Simulation summary

According to r²SCAN+rVV10, TlSmS₂ (space group R3̄m) has a ⟨V_Bader⟩(Tl) of 29.9 Å³, a ⟨V_Bader⟩(Sm) of 17.8 Å³ and a ⟨V_Bader⟩(S) of 29.8 Å³. At the r²SCAN+rVV10 level, YInTeS (space group R3m) shows a ⟨V_Bader⟩(Y) of 15.5 Å³, a ⟨V_Bader⟩(In) of 30.8 Å³, a ⟨V_Bader⟩(Te) of 39.8 Å³ and a ⟨V_Bader⟩(S) of 32.9 Å³. At the r²SCAN+rVV10 level, indium(I) chloride (InCl) (space group Cmcm) shows a ⟨V_Bader⟩(In) of 26.9 Å³ and a ⟨V_Bader⟩(Cl) of 29.3 Å³. At the r2SCAN meta-GGA level, AgMg₂WO₆ (space group P1) shows a ⟨V_Bader⟩(Ag) of 15.1 Å³, a ⟨V_Bader⟩(Mg) of 4.8 Å³, a ⟨V_Bader⟩(W) of 8.8 Å³ and a ⟨V_Bader⟩(O) of 13.4 Å³. At the r2SCAN meta-GGA level, Lu₁₅ScO₂₄ (space group C2) shows a ⟨V_Bader⟩(Lu) of 12.2 Å³, a ⟨V_Bader⟩(Sc) of 8.9 Å³ and a ⟨V_Bader⟩(O) of 14.9 Å³. At the r2SCAN meta-GGA level, LaNi4P12 (space group Im-3) shows a ⟨V_Bader⟩(La) of 18.9 Å³, a ⟨V_Bader⟩(Ni) of 10.7 Å³ and a ⟨V_Bader⟩(P) of 15.5 Å³. At the r²SCAN+U level, Ba₆Y₂Fe₄O₁₅ (space group P2/c) shows a ⟨V_Bader⟩(Ba) of 24.0 Å³, a ⟨V_Bader⟩(Y) of 12.2 Å³, a ⟨V_Bader⟩(Fe) of 10.0 Å³ and a ⟨V_Bader⟩(O) of 15.8 Å³. According to r2SCAN meta-GGA, ZrIr₅P (space group P4/mmm) has a ⟨V_Bader⟩(Zr) of 10.8 Å³, a ⟨V_Bader⟩(Ir) of 16.7 Å³ and a ⟨V_Bader⟩(P) of 10.6 Å³. According to r2SCAN meta-GGA, HfNiSi (space group Pnma) has a ⟨V_Bader⟩(Hf) of 13.3 Å³, a ⟨V_Bader⟩(Ni) of 13.4 Å³ and a ⟨V_Bader⟩(Si) of 16.5 Å³. According to r2SCAN meta-GGA, Fe₄Al₃Si (space group P4/mmm) has a ⟨V_Bader⟩(Fe) of 15.7 Å³, a ⟨V_Bader⟩(Al) of 7.4 Å³ and a ⟨V_Bader⟩(Si) of 9.9 Å³. At the r2SCAN meta-GGA level, CaZn₃ (space group Pnma) shows a ⟨V_Bader⟩(Ca) of 13.9 Å³ and a ⟨V_Bader⟩(Zn) of 20.4 Å³. According to r2SCAN meta-GGA, Ca₃CoGa₃ (space group C2/m) has a ⟨V_Bader⟩(Ca) of 15.6 Å³, a ⟨V_Bader⟩(Co) of 20.3 Å³ and a ⟨V_Bader⟩(Ga) of 31.7 Å³.